Calculated properties

When cubic NaYZr2O6 (space group Fm-3m) is calculated with mBJ (remark: doubtful), the hole eff. mass (directional harmonic avg.) is 1.562 mₑ. When trigonal ordered WS1.75Se0.25 (space group P3m1) is calculated with GFN1-xTB (tight binding), the hole eff. mass (directional harmonic avg.) is 0.756 mₑ. When Janus SnSSe (space group P3m1) is calculated with PBE+D3(BJ), the hole eff. mass (directional harmonic avg.) is 0.693 mₑ, the Hill shear modulus is 21.66 GPa, the modulus of elasticity (Hill average) is 54.01 GPa, the C11 is 114.5 GPa and the C12 is 30.94 GPa. We ran DFT-r2SCAN on orthorhombic YSc2InN4 (space group Pmm2) (+2% biaxial strain in the (001) plane, other dimensions held) and found that its hole eff. mass (directional harmonic avg.) is 0.391 mₑ, its E_strain is 13.60 meV/atom and its average of the two in-plane principal stresses (tension taken as positive) is 8.635 GPa. We ran DFT-PBE on monoclinic LiFeP2O7 (space group P21) (-1% uniaxial strain along [001]) (remark: not the ground state; doubtful) and found that its hole eff. mass (directional harmonic avg.) is 1.851 mₑ. We ran LAK on tetragonal La2YAl3O9 (space group P4/mmm) (+1.5% biaxial strain in the (001) plane) (remark: doubtful) and found that its hole eff. mass (directional harmonic avg.) is 0.955 mₑ. When rhombohedral LiNO3 (space group R-3c) is calculated with DFT-PBE (remark: doubtful), the hole eff. mass (directional harmonic avg.) is 3.842 mₑ. We ran DFT-PBEsol on tetragonal ordered Li0.8Na0.2F (space group I4/mmm) (+1.12% shear strain between [001] and [100]) (remark: doubtful) and found that its hole eff. mass (directional harmonic avg.) is 2.249 mₑ.